[r2SCAN meta-GGA] LiPd2Sn2 [No. 164]: mean Bader basin volume V_Bader of Li = 3.5 Å3, mean Bader basin volume V_Bader of Pd = 22.6 Å3, mean Bader basin volume V_Bader of Sn = 22.7 Å3
[r²SCAN+rVV10] Rb2LiPS4 [No. 2]: mean Bader basin volume V_Bader of Rb = 27.9 Å3, mean Bader basin volume V_Bader of Li = 3.6 Å3, mean Bader basin volume V_Bader of P = 10.4 Å3, mean Bader basin volume V_Bader of S = 33.7 Å3
[r²SCAN+rVV10] GeSiTe3 [P-31m]: perceptual lightness L* = 68, a* (CIELAB colour) = 0.00, yellowness (b*) = -8, CIELAB chroma = 8
[r²SCAN+rVV10 shifted to the HSE06 gap] C10H12N2NiO6S2 [P-1]: n∞ = 1.81, ε_inf = 3.28, real part of the complex refractive index at 589 nm = 1.85, birefringence in the long-wavelength limit = 0.302, birefringence Δn at 589 nm = 0.340, Abbe's number = 27
[r²SCAN+rVV10] AgInSiSe4 [No. 82]: me* = 0.21 m_e
[r²SCAN+rVV10] CuGaZrTe3 [No. 11]: stiffness matrix element C44 = 18.3 GPa, stiffness matrix element C55 = 21.9 GPa, stiffness matrix element C66 = 34.1 GPa, stiffness matrix element C15 = 0.1 GPa, stiffness matrix element C25 = 0.9 GPa, stiffness matrix element C35 = 7.1 GPa
[r²SCAN+rVV10] C3H12GaP [No. 11]: phosphorus 3p occupation number per atom = 2.8, hydrogen 1s occupation number per atom = 0.8, occupied H 1s band center relative to the valence band maximum = -3.49 eV
[r²SCAN+rVV10] LaInS2 [P63/mmc]: in-plane (ab) hole effective mass = 0.58 m_e, effective mass of holes in the c direction = 0.28 m_e
[r2SCAN meta-GGA] Rb5AuF8 [I-4]: calculated lowest direct bandgap including spin-orbit interaction = 2.22 eV
[r²SCAN+rVV10] Rb2PbSb2 [C2/m]: electric field gradient Vzz at Pb = 14.8 ×10²¹ V/m², EFG asymmetry (Pb) = 0.78
[r2SCAN meta-GGA] Sc2FeIr5B2 [No. 127]: worst-axis ρ0λ = 50.9 ×10⁻¹⁶ Ω m², spin polarisation of the current = 36 %
[r²SCAN+rVV10] KSrAs [No. 62]: ⟨q_Bader⟩(K) = 0.72 e, ⟨q_Bader⟩(Sr) = 1.36 e, ⟨q_Bader⟩(As) = -2.08 e